Calculated properties

Ruddlesden–Popper (RP) compound Ca3Ti2O7, (001) film at -2% biaxial strain, space group Cmc21, the ideal Ruddlesden-Popper cell's axes a ≤ b
functional: PBEsol
remark: the same calculation in r2SCAN+rVV10 missed its lab check; the cell is polar, so this may be a frozen ferroelectric's response; r2SCAN+rVV10 missed a lab check of how strain shifts anatase's soft mode
frequency of the soft mode polarized along a: 115 1/cm
soft-mode frequency along the b axis: 115 1/cm
soft-mode frequency (E ∥ c): 217 1/cm
relative weight of the soft mode in the phonon part of the permittivity (E ∥ a): 0.17
fractional soft-mode contribution to ε_ion along b: 0.17
c-axis soft-mode contribution normalized to the c-axis ionic dielectric constant: 0.18

perovskite-type SrTiO3, (111) film clamped to the lattice of CaRuO3, space group P-1, pseudocubic axes a ≤ b ≤ c
functional: PBEsol
remark: the same calculation in r2SCAN+rVV10 missed its lab check; r2SCAN+rVV10 missed a lab check of how strain shifts anatase's soft mode; omits the quantum motion that keeps real SrTiO3 non-polar
frequency of the soft mode polarized along a: 59 1/cm
soft-mode frequency along the b axis: 59 1/cm
soft-mode frequency (E ∥ c): 59 1/cm
relative weight of the soft mode in the phonon part of the permittivity (E ∥ a): 0.75
fractional soft-mode contribution to ε_ion along b: 0.59
c-axis soft-mode contribution normalized to the c-axis ionic dielectric constant: 0.26

anatase TiO2 with 1 Mg for Ti and 2 interstitial H in 8 formula units, lowest arrangement found, stress-free, space group P1, the ideal anatase cell's axes a ≤ b
functional: LDA
remark: the same calculation in r2SCAN+rVV10 missed its lab check
frequency of the soft mode polarized along a: 132 1/cm
soft-mode frequency along the b axis: 130 1/cm
soft-mode frequency (E ∥ c): 313 1/cm
relative weight of the soft mode in the phonon part of the permittivity (E ∥ a): 0.15
fractional soft-mode contribution to ε_ion along b: 0.16
c-axis soft-mode contribution normalized to the c-axis ionic dielectric constant: 0.26

Al-doped rutile TiO2 with 1 Al replacing Ti and 1 interstitial H per 8 formula units, lowest arrangement found, (101) film clamped to the lattice of RuO2, space group P1, the ideal rutile cell's axes
functional: PBEsol
remark: the same calculation in r2SCAN+rVV10 missed its lab check; for one orientation of the dopants; r2SCAN+rVV10 missed a lab check of how strain shifts anatase's soft mode; undoped rutile TiO2 comes out much too soft
frequency of the soft mode polarized along a: 48 1/cm
soft-mode frequency along the b axis: 48 1/cm
soft-mode frequency (E ∥ c): 98 1/cm
relative weight of the soft mode in the phonon part of the permittivity (E ∥ a): 0.32
fractional soft-mode contribution to ε_ion along b: 0.23
c-axis soft-mode contribution normalized to the c-axis ionic dielectric constant: 0.50

perovskite SrTiO3, (001) film clamped to the lattice of SrNbO3, space group Ima2, pseudocubic axes a ≤ b
functional: r²SCAN+rVV10
remark: this method missed its lab check; the cell is polar, so this may be a frozen ferroelectric's response; r2SCAN+rVV10 missed a lab check of how strain shifts anatase's soft mode; omits the quantum motion that keeps real SrTiO3 non-polar
frequency of the soft mode polarized along a: 69 1/cm
soft-mode frequency along the b axis: 69 1/cm
soft-mode frequency (E ∥ c): 151 1/cm
relative weight of the soft mode in the phonon part of the permittivity (E ∥ a): 0.20
fractional soft-mode contribution to ε_ion along b: 0.20
c-axis soft-mode contribution normalized to the c-axis ionic dielectric constant: 0.27

perovskite BaTiO3 with 7 Sn for Ti in 8 formula units, one quasi-random cell, stress-free, space group Pm-3m, pseudocubic axes a ≤ b ≤ c
functional: LDA
remark: the same calculation in r2SCAN+rVV10 missed its lab check
frequency of the soft mode polarized along a: 128 1/cm
soft-mode frequency along the b axis: 128 1/cm
soft-mode frequency (E ∥ c): 128 1/cm
relative weight of the soft mode in the phonon part of the permittivity (E ∥ a): 0.16
fractional soft-mode contribution to ε_ion along b: 0.16
c-axis soft-mode contribution normalized to the c-axis ionic dielectric constant: 0.16

perovskite SrHfO3 with 2 Al for Hf and 1 O vacancy in 8 formula units, lowest arrangement found, stress-free, space group Amm2, pseudocubic axes a ≤ b ≤ c
functional: PBEsol
remark: the same calculation in r2SCAN+rVV10 missed its lab check
frequency of the soft mode polarized along a: 73 1/cm
soft-mode frequency along the b axis: 73 1/cm
soft-mode frequency (E ∥ c): 125 1/cm
relative weight of the soft mode in the phonon part of the permittivity (E ∥ a): 0.13
fractional soft-mode contribution to ε_ion along b: 0.13
c-axis soft-mode contribution normalized to the c-axis ionic dielectric constant: 0.23

perovskite-phase SrTiO3 with 1 magnesium substituted for titanium and 1 oxygen vacancy for every 4 formula units, lowest arrangement found, stress-free, space group Pm, pseudocubic axes a ≤ b ≤ c
functional: r²SCAN+rVV10
remark: this method missed its lab check; the cell is polar, so this may be a frozen ferroelectric's response; omits the quantum motion that keeps real SrTiO3 non-polar
frequency of the soft mode polarized along a: 38 1/cm
soft-mode frequency along the b axis: 77 1/cm
soft-mode frequency (E ∥ c): 38 1/cm
relative weight of the soft mode in the phonon part of the permittivity (E ∥ a): 0.11
fractional soft-mode contribution to ε_ion along b: 0.27
c-axis soft-mode contribution normalized to the c-axis ionic dielectric constant: 0.37